Calculated properties

Mn substituting for Mo (next to 9 Ge) in TaMo₃Ge₇Si [Pm] (1-in-6 replacement) was studied in DFT (r2SCAN), where its density of states N(E) averaged over approximately E_F ± 0.4 eV equals 0.214 states/eV per atom.

Sc substituting for Nb in Nb3Te [Pm-3n] (1 in 24) was studied in DFT-PBEsol, where its density of states N(E) averaged over approximately E_F ± 0.4 eV equals 0.516 states/eV per atom.

A neutral vacant La site in La₂Au₄Ga₃Sb [P4̄m2] (30-site supercell) was studied in BEEF-vdW, where its density of states N(E) averaged over approximately E_F ± 0.4 eV equals 0.542 states/eV per atom.

Within optB88-vdW, a neutral Te vacancy in TiPd9Te2 [P4/mmm] (24-atom cell) is found to have a density of states N(E) averaged over approximately E_F ± 0.4 eV of 0.836 states/eV per atom.

Si substituting for Sn in Ti₂Sn [P6₃/mmc] (1-in-12 replacement) was studied in SG4, where its density of states N(E) averaged over approximately E_F ± 0.4 eV equals 0.940 states/eV per atom.

Within r2SCAN+SOC, HfTaGe [I4/mmm] is found to have a density of states N(E) averaged over approximately E_F ± 0.4 eV of 0.422 states/eV per atom.

Mn substituting for Ti in B11 TiAg (1-in-16 replacement) was studied in hybrid DFT (HSE06) (remark: doubtful: the cells may be in different spin or electronic states, so their differences needn't come from the stated change), where its density of states N(E) averaged over approximately E_F ± 0.4 eV equals 0.342 states/eV per atom.

Within r2SCAN+rVV10+SOC, Na substituting for Sr (13-fold site) in Ba₅Sr₅Mg₂ [C2/m] (1-in-15 replacement) is found to have a density of states N(E) averaged over approximately E_F ± 0.4 eV of 1.307 states/eV per atom.

O substituting for N (site 5 of 7) in Hf3Zr3NbN7 [Cm] (1 in 21) was studied in DFT (LDA), where its density of states N(E) averaged over approximately E_F ± 0.4 eV equals 0.330 states/eV per atom.

Ge substituting for Si (next to 3 Ni and 6 Ti) in TiNiSi [P6̄2m] (1-in-9 replacement) was studied in hybrid DFT (HSE06), where its density of states N(E) averaged over approximately E_F ± 0.4 eV equals 0.377 states/eV per atom.

Within vdW-DF3-opt2, Mg₈SbAs₃N₂ [Amm2] is found to have a density of states N(E) averaged over approximately E_F ± 0.4 eV of 0.444 states/eV per atom.

Within hybrid DFT (HSE06), Se substituting for S in a sheet of niobium disulfide (1-in-24 replacement) is found to have a density of states N(E) averaged over approximately E_F ± 0.4 eV of 0.111 states/eV per atom.

Co substituting for Fe in YFeIrSi₂ [I4̄m2] (1-in-5 replacement) was studied in DFT (LDA), where its density of states N(E) averaged over approximately E_F ± 0.4 eV equals 0.501 states/eV per atom.

YAg₅ [F4̄3m] was studied in HSEsol, where its density of states N(E) averaged over approximately E_F ± 0.4 eV equals 0.436 states/eV per atom.

Within r2SCAN+SOC, a neutral vacant Au site in AuAg₃ [C2/m] (36-site supercell) is found to have a density of states N(E) averaged over approximately E_F ± 0.4 eV of 0.261 states/eV per atom.

A neutral vacant Pd site (site 2 of 5) in ZrPd₁₄Bi [P4/mmm] (32-site supercell) was studied in SOGGA, where its density of states N(E) averaged over approximately E_F ± 0.4 eV equals 1.037 states/eV per atom.